First-principles data

Within r2SCAN+rVV10, CsTlF2 [P21/m, no. 11] is found to have an enthalpy of formation of -2.39 eV per atom.
Sc2ZrOs2Cd [P4/mmm, no. 123] was studied in r²SCAN, where its enthalpy of formation equals -0.53 eV per atom.
Within r²SCAN, SrRh2H7 [I4/mmm] (no spin) is found to have an enthalpy of formation of -0.19 eV per atom.
NpOsB4 [Pbam, no. 55] was studied in r²SCAN, where its enthalpy of formation equals -0.55 eV per atom.
O3-NaScO2 [R-3m, no. 166] (no spin) was studied in r²SCAN, where its enthalpy of formation equals -3.11 eV per atom.
Within r²SCAN, LiAl2SbO6 [R3, no. 146] is found to have an enthalpy of formation of -2.55 eV per atom.
Within GGA-PBE, LiEuP [P63/mmc, no. 194] is found to have an enthalpy of formation of -1.05 eV per atom.
AsSeI [P21/m, no. 11] was studied in GGA-PBE, where its enthalpy of formation equals -0.19 eV per atom.